First-principles data

At the PBE level, a (100)-oriented ordered Ga0.5Al0.5As surface (space group C2, monoclinic) (14.2 Å film) shows an electron affinity χ of 4.23 eV.

According to HSE06@PBE, the (11-20) surface of MgBe2As2 (space group P-3m1) (15.1 Å film) has an electron affinity χ of 3.49 eV.

At the PBEsol level, a freestanding sheet of ScBiSb2Te6 (remark: doubtful) shows an electron affinity χ of 4.01 eV.

According to LAK, a (110)-oriented half-Heusler TiCoSb surface (12.5 Å film) has an electron affinity χ of 4.02 eV.